First-principles data

With r²SCAN, we obtain for Al3Sc [Pm-3m, No. 221] (L1₂ structure, superimposed hydrostatic tension of 2 GPa, [111] tension, other stresses relaxed, stress and strain relative to the dilated cell) a distance between the Al-Al neighbours that the load stretches most (at 12.5% tensile strain) of 3.145 Å, a distance between the Al-Al neighbours that the load stretches most (at 15% tensile strain) of 3.195 Å, a distance between the Al-Al neighbours that the load stretches most (at 17.5% tensile strain) of 3.244 Å, a distance between the Al-Al neighbours that the load stretches most (at 20% tensile strain) of 3.295 Å and a distance between the Al-Al neighbours that the load stretches most (at 22.5% tensile strain) of 3.345 Å.
Calculations on PtAl2 [Fm-3m] (fluorite-type structure, in tension along [211], other stresses relaxed) with r²SCAN (remark: past the first instability in r2SCAN) yield a distance between the Al-Al neighbours that the load stretches most (at 7.5% tensile strain) of 3.282 Å, a distance between the Al-Al neighbours that the load stretches most (at 8.1% tensile strain) of 3.334 Å, a distance between the Al-Al neighbours that the load stretches most (at 8.8% tensile strain) of 3.410 Å and a distance between the Al-Al neighbours that the load stretches most (at 10% tensile strain) of 3.714 Å.